compound & symmetry & method & result \\
\hline
GaZnMn$_{6}$N$_{2}$ & Fm-3m & DFT (PBE) & average DOS within approximately ±0.2 eV of the Fermi level 0.683 states/eV per atom; electron spin polarization in an energy window around E$_{F}$ -30.44 %; maximum local spin moment 1.283 μB \\
Ti$_{3}$ZrGe$_{4}$Si$_{4}$ & C2 & PET-MAD-S 1.6 (machine-learned potential) & V/N 15.6 A^3/atom \\